DFT results

We ran r2SCAN on Sr2MgPd4Si3 [P-4m2] and found that its density of states within about 0.4 eV of the Fermi energy is 0.492 states/eV per atom.
When Hf4FeCu3 [Pmmm] is calculated with rev-vdW-DF2, the density of states within about 0.4 eV of the Fermi energy is 0.857 states/eV per atom.
We ran PBEsol on ScV3Ru4 [P4/mmm] and found that its density of states within about 0.4 eV of the Fermi energy is 1.224 states/eV per atom.
We ran GAM on PuCo2Si2 [Fmmm, no. 69] and found that its density of states within about 0.4 eV of the Fermi energy is 1.676 states/eV per atom and its maximum local spin moment is 4.996 μ_B.
When a substitutional tin impurity at the magnesium site (next to 4 In and 8 Mg) in ordered Mg3In0.5Al0.5 [P4/mmm, no. 123] (substitution level 1/24) is calculated with sX-LDA, the density of states within about 0.4 eV of the Fermi energy is 0.387 states/eV per atom.
When Zr substituting for Pd in delafossite PdCoO2 [R-3m] (1 in 7) is calculated with PBEsol, the density of states within about 0.4 eV of the Fermi energy is 0.303 states/eV per atom.
When neutral carbon at an interstitial site in ScHfZr2N4 [P2/m, no. 10] (32-atom simulation cell) is calculated with BEEF-vdW, the density of states within about 0.4 eV of the Fermi energy is 0.263 states/eV per atom.
When a substitutional tin impurity at the silicon site in NiSiP2 [P3m1, no. 156] (doped with 25% tin) is calculated with vdW-DF3-opt1, the density of states within about 0.4 eV of the Fermi energy is 0.382 states/eV per atom.
We ran PBEsol on neutral oxygen at an interstitial site in HfRh2Cu [P4/mmm, no. 123] (32-atom simulation cell) and found that its density of states within about 0.4 eV of the Fermi energy is 0.741 states/eV per atom.
When Hf3ZrTi2Ge3 [Amm2] is calculated with r2SCAN, the density of states within about 0.4 eV of the Fermi energy is 0.559 states/eV per atom and the excess enthalpy over a mechanical mixture of P-62m HfTiGe and P-62m HfZrGe is 13.22 meV atom⁻¹.
When SnPb [I-4m2, no. 119] is calculated with MGGAC, the density of states within about 0.4 eV of the Fermi energy is 0.512 states/eV per atom.
We ran r2SCAN+SOC on CaMgIn [Pnma, no. 62] and found that its density of states within about 0.4 eV of the Fermi energy is 0.566 states/eV per atom.
When a neutral Nb interstitial in Nb3SnS6 [P6322] (40-atom cell) is calculated with GFN1-xTB (tight binding), the density of states within about 0.4 eV of the Fermi energy is 0.744 states/eV per atom.
When Mg5Zn [P4/mmm, no. 123] is calculated with LDA, the density of states within about 0.4 eV of the Fermi energy is 0.403 states/eV per atom.
When a substitutional nitrogen impurity at the carbon site (site 3 of 4) in Si2C [Cm, no. 8] (doped with 12.5% nitrogen) is calculated with GFN1-xTB (tight binding), the density of states within about 0.4 eV of the Fermi energy is 0.212 states/eV per atom.
We ran PBEsol on Hf2Zr2CN3 [P3m1, no. 156] and found that its density of states within about 0.4 eV of the Fermi energy is 0.258 states/eV per atom.
We ran AM05 on a substitutional silver impurity at the magnesium site in MgCu2 [P63/mmc, no. 194] (substitution level 1/12) and found that its density of states within about 0.4 eV of the Fermi energy is 0.366 states/eV per atom.
When a neutral oxygen monovacancy (next to 1 Ni) in Ba2NiO4 [I4/mmm, no. 139] (35-atom simulation cell) is calculated with r2SCAN+rVV10, the density of states within about 0.4 eV of the Fermi energy is 0.476 states/eV per atom.
When a substitutional bismuth impurity at the selenium site (site 3 of 6) in NbWMoSe6 [Cm, no. 8] (substitution level 1/18) is calculated with rVV10, the density of states within about 0.4 eV of the Fermi energy is 0.399 states/eV per atom.
When TaNbWAl9 [Fmm2, no. 42] is calculated with r2SCAN, the density of states within about 0.4 eV of the Fermi energy is 0.289 states/eV per atom.
We ran r2SCAN on a neutral tellurium self-interstitial in La3Bi2Te [Immm, no. 71] (30-atom simulation cell) and found that its density of states within about 0.4 eV of the Fermi energy is 0.331 states/eV per atom.
When Pt substituting for Cu in La2Rh3CuAl4 [P-4m2] (1 in 4) is calculated with HSE06, the density of states within about 0.4 eV of the Fermi energy is 0.578 states/eV per atom.
We ran PBEsol on a neutral Zn vacancy (site 5 of 5) in Sr2PtZn7 [P-4m2] (30-atom cell) and found that its density of states within about 0.4 eV of the Fermi energy is 0.442 states/eV per atom.
We ran r2SCAN on neutral gold on the copper site in AuCuSn3 [P-1, no. 2] (30-atom simulation cell) and found that its density of states within about 0.4 eV of the Fermi energy is 0.402 states/eV per atom.